Compound; System; Theory; Remark; Result
cyclo[C(O)CCHCH₂CCHCHCH₂]_ad + O_ad → cyclo[C(O)CCHCHCCHCHCH₂]_ad + OH_ad on the (211) surface of Rh; -; harmonic transition-state theory on rev-vdW-DF2; this method missed its lab check on barriers; "log10 of the forward rate constant in s⁻¹ (200 °C, per site at unit coverages) 2.8; log10 of the forward rate constant in s⁻¹ (300 °C, per site at unit coverages) 4.5; log10 of the forward rate constant in s⁻¹ (400 °C, per site at unit coverages) 5.7; log10 of the backward rate constant in s⁻¹ (300 °C, per site at unit coverages) 0.1"
the reaction CH2C(O)CHC* → CHC(O)CHC* + H* on Mo(110); -; harmonic transition-state theory on rev-vdW-DF2; this method missed its lab check on barriers; "log10 of the forward rate constant in s⁻¹ (200 °C) 5.8; log10 of the forward rate constant in s⁻¹ (300 °C) 7.0; log10 of the forward rate constant in s⁻¹ (400 °C) 7.9; log10 of the backward rate constant in s⁻¹ (300 °C, per site at unit coverages) 6.1"
reaction of adsorbed Al(CH₃)₃F with adsorbed RuOF₃ to form adsorbed Al(CH₃)₂F and RuO(CH₃)F₃ on Ru(0001); -; harmonic transition-state theory on r2SCAN+rVV10//rev-vdW-DF2; "the same calculation in rev-vdW-DF2 missed its lab check on barriers; a bond is so stretched that an adsorbate may be little more than its pieces; a pose with a barely broken bond is lower; the barrier may be far too high, as the path may not begin at the reactant's lowest pose; the path may not begin at the reactant's pose; only an estimate, as no saddle converged; a reactant or product has no intact minimum"; "log10 of the forward rate constant in s⁻¹ (200 °C, per site at unit coverages) -10.8; log10 of the forward rate constant in s⁻¹ (300 °C, per site at unit coverages) -6.4; log10 of the forward rate constant in s⁻¹ (400 °C, per site at unit coverages) -3.3"
the reaction Ir(hfac)(CO)* → Ir(hfac)* + CO* on Ir(111); hfac: hexafluoroacetylacetonate; harmonic transition-state theory on rev-vdW-DF2; this method missed its lab check on barriers; "log10 of the forward rate constant in s⁻¹ (200 °C) 8.3; log10 of the forward rate constant in s⁻¹ (300 °C) 9.2; log10 of the forward rate constant in s⁻¹ (400 °C) 9.9; log10 of the backward rate constant in s⁻¹ (300 °C, per site at unit coverages) 7.5"
cyclo[C(CC)CCHCHCH]* -> CCHCHCHCCC* on Al/Co-terminated CoAl(110); -; harmonic transition-state theory on RPBE//rev-vdW-DF2; -; "log10 of the forward rate constant in s⁻¹ (200 °C) 5.4; log10 of the forward rate constant in s⁻¹ (300 °C) 6.8; log10 of the forward rate constant in s⁻¹ (400 °C) 7.9; log10 of the backward rate constant in s⁻¹ (300 °C) 8.2"
reaction MoOCl4* + Si* → MoOCl3* + SiCl* on Si-terminated hexagonal MoSi2(10-11); -; harmonic transition-state theory on rev-vdW-DF2; this method missed its lab check on barriers; "log10 of the forward rate constant in s⁻¹ (200 °C, per site at unit coverages) 6.0; log10 of the forward rate constant in s⁻¹ (300 °C, per site at unit coverages) 7.3; log10 of the forward rate constant in s⁻¹ (400 °C, per site at unit coverages) 8.2; log10 of the backward rate constant in s⁻¹ (300 °C, per site at unit coverages) 0.8"
reaction WF₆* + SiI₃* → WF₅* + SiFI₃* on the Si-terminated tetragonal WSi₂(112) surface; -; harmonic transition-state theory on r2SCAN+rVV10//rev-vdW-DF2; "the same calculation in rev-vdW-DF2 missed its lab check on barriers; DFT didn't follow the whole path; further bonds break past the saddle"; "log10 of the forward rate constant in s⁻¹ (200 °C, per site at unit coverages) -0.9; log10 of the forward rate constant in s⁻¹ (300 °C, per site at unit coverages) 1.4; log10 of the forward rate constant in s⁻¹ (400 °C, per site at unit coverages) 3.0; log10 of the backward rate constant in s⁻¹ (300 °C, per site at unit coverages) 5.3"